Computed values

According to LAK on r2SCAN geometries, an O atom (bonded to 3 Ga; 2.86 Å from the defect) at an O vacancy (charge 0; the missing O was bonded to 1 In and 1 Ga; nearest metals Ga at 1.6 Å, In at 1.7 Å, Ga at 2.8 Å, Zn at 3.0 Å and Ga at 3.7 Å) in non-crystalline In–Ga–Zn oxide with [In]:[Ga]:[Zn] = 1:4:1 (remark: such values missed their lab check; a learned potential made the glass) has a quadrupole coupling C_Q of ¹⁷O of 5.04 MHz.

At the HSE06 level, interstitial H near the interface of amorphous Al2O3 on amorphous InGaZn4O7 (4.5 Å into the amorphous Al2O3 from interface 1, bonded to 1 O at charge +1, bonded to 2 Al at charge -1) (remark: one site in one model; one charge is only metastable; this method missed its lab check) shows a transition level above valence band of amorphous Al2O3 (+1/-1) of 3.82 eV and a transition level below conduction band of amorphous Al2O3 (+1/-1) of 1.62 eV.

According to RPBE on rescaled r2SCAN geometries, one F atom captured by the Nb monovacancy in NbAl₃ (I4/mmm) (F next to 2 Al, including the vacancy's formation, F taken from HF with release of H2, removed Nb referred to the pure element) (remark: not checked against measurements) has a solution energy (without zero-point energy) of 2.48 eV and a solution energy (with zero-point energy from r2SCAN) of 2.41 eV.

According to r2SCAN+rVV10, the reaction Si-N + HF → Si-F + H-N of one molecule with one Si-N bond in non-crystalline SiOCN with 11 atom % H (represented by Si₄₀O₄₀N₁₈C₁₀H₁₄) (at one 1.72 Å bond picked as typical, with the attacked Si bonded to 2 O and 2 N, and the leaving N to 3 Si at angles of 122° and 127° to the bond, at the transition state) (remark: the glass is a bond-switching model; the attacked bond doesn't fully break) has a Bader charge of the attacked Si of 3.18 e, a Bader charge of the leaving N of -2.15 e, a Bader charge of the molecule's F of -0.79 e and a Bader charge of the transferred H of 0.57 e.

At the ωB97M-V//ωB97X-D3(BJ) level, the gas-phase dissociative ionization e⁻ + HfCl2(NEt2) → HfCl2 + NEt2⁺ (rearranged) + 2 e⁻ (remark: not checked against measurements) shows a thermochemical threshold energy at 0 K of 9.01 eV.

At the transition-state theory on HSE06-D3(BJ)//r2SCAN+rVV10 level, (benzene)(1,3-cyclohexadiene)ruthenium adsorbed on methylated amorphous SiO2 (a model of SiOCH), with 2.8 Si-CH3 and 1.4 OH per nm² (1.45 nm² cell, gas at 10 Pa) (remark: not checked against measurements; one patch of a glass that a learned potential made; the slab may have a lower form) shows a log10 of the equilibrium fractional coverage by the intact molecule, ignoring reactions (250 °C) of -6.5.

At the r2SCAN+rVV10 level, monoclinic (P21/c) Hf0.5Zr0.5O2 with Al on 12.5% of the cation sites, Ge on 6.25% of the cation sites and compensating vacancies on 3.12% of the O sites (stress-free, one quasi-random Hf13Zr13Al4Ge2O62 cell) (remark: not checked against measurements) shows a Hill bulk modulus of 180 GPa and a Hill shear modulus of 78 GPa.

According to PBE0-D3(BJ), gaseous Ti(OMe)4(PMe3) has a dipole moment of 2.27 D, a HOMO energy of -6.51 eV, a theoretical HOMO-LUMO gap of 5.90 eV, a zero-point energy of 736.0 kJ/mol, a standard entropy at 298 K of 670 J/(mol K) and a harmonic wavenumber of the strongest infrared band of 1143 cm-1.